crystal  space group  case  theory  result
argutite (germania)  -  nearest-neighbor V_O–Ga_Ge pair  HSE  net magnetic moment of the defect with charge +1 0 μ_B; net magnetic moment of the defect with charge -1 0 μ_B
(1 1 1)-oriented MgLa₂O₄ surface  Cmce, orthorhombic  terminated by O over O and La, from the bulk band edges  HSE  electron affinity χ 0.64 eV